Computed values

When a C atom (in C10H31N5Ta; bonded to 3 H and N; one of 10 alike) of reacted Ta(NMe2)5 (turned into C10H31N5Ta (with H from the slab, on O)) on (101) surface of α-cristobalite SiO2 with a single-silanol density of 4.9 nm⁻² (adsorbed at an areal density of 0.61/nm²) is calculated with r²SCAN on r²SCAN+rVV10 geometries (remark: other products may be lower), the Bader charge of C (ground state) is 0.35 e, the Bader charge of C (with the core hole, counting its charge) is -0.75 e, the adsorbate's gain of Bader electrons with the core hole (which overstates the charge transfer) is 0.10 and the range of the initial-state C 1s shifts over the like atoms (highest less lowest) is 0.37 eV.